crystal; symmetry; system; method; remark; result
CdSnTe₃; #160; substitutional Sb on the Sn site, 14.3% Sb doping; DFT (r2SCAN); -; "lattice parameter a 4.349 Å; lattice constant c 28.07 Å; mean dopant-site bond length (CN = 6) 3.111 Å; relative change in volume per atom 0.178 %"
orthorhombic Ag₃Sn; -; (100) surface, 7.2 Å thick; DFT-PBE; -; density of electronic states g(E) within roughly 0.2 eV on either side of the Fermi level 0.290 states/eV per atom
Au₂P₃; #12; substitutional As on the P site (3-fold site), 16.7% As doping; rSCAN; -; computed energy of the lowest unoccupied state relative to the highest occupied state 0.000 eV
antifluorite Mg2Sn; Fm-3m; (111) surface, 11.7 Å film; DFT-PBEsol; -; surface energy 0.5 J m-2
TiMoRe₂; #225; (110) surface, 11.0 Å thick; r2SCAN+SOC; -; E_vac − EF 4.8 eV
Li2SbNbO6; R-3; (11-20) surface, 7.8 Å film; MACE-MPA-0 (machine-learned potential); -; surface energy 1.0 J m-2
W2MoSi6; C2/m; (100) surface, 3.9 Å film; DFT-PBEsol; -; density of electronic states g(E) within roughly 0.2 eV on either side of the Fermi level 0.870 states/eV per atom
cubic CsHgCl₃; #221; neutral Hg monovacancy, 40 atoms per supercell, pure elements as reference; DFT-PBE; doubtful: it includes the strain energy of another functional's geometry; formation energy E_f 1.7 eV
NbW₂Si₆; #12; -; DFT-PBE; -; "lattice parameter a 8.612 Å; b 3.245 Å; lattice constant c 9.747 Å; theoretical density 8.277 g/cm3; avg. NN distance rNN 2.643 Å; β (conventional cell) 112.1 °"
LaNi2B2C; I4/mmm; neutral Ni-on-B antisite, 30-atom cell, from the pure elements; DFT-PBE; doubtful: it includes the strain energy of another functional's geometry; formation energy E_f 2.3 eV
lanthanum tantalate (LaTaO₄); #15; (010) surface, 5.7 Å thick; MACE-MPA-0+D3(BJ) (machine-learned potential); -; surface energy 1.3 J m-2
orthorhombic ZnSiN2; Pna21; (100) surface, 13.1 Å film; DFT (r2SCAN); -; surface energy 2.2 J m-2
ScGaAl₂N₄; #10; -; DFT-PBE; -; computed Eg 1.4 eV
titanium orthosilicate (TiSiO₄); #119; neutral Ti self-interstitial, biaxial ε∥ = -1.5%, (001) plane in the ordered lattice's basis, cell size 24 atoms, μi at pure-element values; DFT-PBE; -; formation energy E_f 3.0 eV
AlBN₂; #26; (010) surface, 10.1 Å thick; DFT-PBEsol; -; computed smallest direct gap 2.274 eV
lithium nitride hydride (Li₄NH); #88; (110) surface, 8.5 Å thick; DFT-PBEsol; -; VBM depth below vacuum 3.5 eV
Hf₂TiS₆; #12; nanosheet, number of layers: 2; PBE+D3(BJ); -; electron affinity 5.6 eV
InAl₃O₆; #146; substitutional N on the O site (4-fold site), 8.33% N doping; mBJ; doubtful; computed width of the largest electronic gap close to EF 3.053 eV
Hg₂AsI; #160; (11-20) surface, 9.0 Å thick; PBE+D3; -; electron affinity 3.7 eV
InGaAlAs3; Cm; (010) surface, 4.1 Å film; HSE06@PBE; -; VBM depth below vacuum 5.7 eV
TiNbN₂; #141; (001) surface, 6.5 Å thick; DFT-PBE; -; E_vac − EF 2.9 eV
SiGe; #166; neutral Ge monovacancy, 52-atom simulation cell; DFT-PBE; doubtful; "total magnetic moment per cell 0.250 Bohr magnetons; highest spin moment of any atom 0.021 Bohr magnetons"
Ni₂CuSn; #40; (100) surface, 8.5 Å thick; DFT-PBE; -; density of electronic states g(E) within roughly 0.2 eV on either side of the Fermi level 0.669 states/eV per atom
Ga₃Sb₂P; #44; (010) surface, 6.2 Å thick; DFT-PBEsol; doubtful; E_vac − EF 4.8 eV
γ-nickel orthosilicate; -; substitutional Sn on the Si site, 1-in-4 replacement; DFT-PBEsol; doubtful; ΔE_sub 3.8 eV
CrB; Cmcm; (001) surface, 10.1 Å film; DFT (LDA); doubtful; density of electronic states g(E) within roughly 0.2 eV on either side of the Fermi level 0.894 states/eV per atom
In₂Sb₂Te₃Se₃; -; nanosheet; DFT-PBE; doubtful; VBM depth below vacuum 5.2 eV
aluminum antimonide (AlSb); #166; -; rev-vdW-DF2; -; "density of electronic states g(E) within roughly 0.2 eV on either side of the Fermi level 0.456 states/eV per atom; Fermi velocity averaged over the Fermi surface 10.55 10⁵ m/s"
lutetium (Lu); #194; (11-20) surface, 10.4 Å thick; WC; doubtful: it includes the strain energy of another functional's geometry; surface energy 1.3 J m-2
Mg2CdZn3O6; Cm; La substituting for Mg (site 2 of 2), 1 in 6; DFT (r2SCAN); -; "lattice parameter a 12.26 Å; b 3.352 Å; lattice constant c 7.859 Å; mean dopant-site bond length (CN = 4) 2.269 Å; relative change in volume per atom 4.442 %"
Zn₂NCl; #156; -; PET-OMAD-S+D3(BJ) (machine-learned potential); -; wavenumber of the lowest-lying optical phonon at the Brillouin zone centre (negative if imaginary) 56.44 cm^-1
SnGe₄SeTe₄; #8; substitutional P on the Te site (site 4 of 4), 1-in-12 replacement; DFT (LDA); -; "computed width of the largest electronic gap close to EF 0.423 eV; computed energy of the lowest unoccupied state relative to the highest occupied state 0.000 eV"